1. triclinic MgCrSF<sub>5</sub> (#2): r²SCAN+U average atomic basin volume of magnesium from Bader analysis 4.7 Å3, average atomic basin volume of chromium from Bader analysis 7.9 Å3, average atomic basin volume of sulfur from Bader analysis 22.8 Å3, average atomic basin volume of fluorine from Bader analysis 14.4 Å3
2. cubic Ag<sub>3</sub>Ge<sub>5</sub>P<sub>6</sub> (#217): r²SCAN shifted to the HSE06 gap refractive index extrapolated to infinite wavelength 3.86, electronic dielectric constant 14.9, refractive index n (λ = 589 nm) 4.60, direct absorption edge (α = 1 μm⁻¹) 0.98 eV, theoretical onset–gap separation (E<sub>onset</sub> − E<sub>gap</sub>) 0.05 eV, direct absorption edge (α = 10 μm⁻¹) 1.49 eV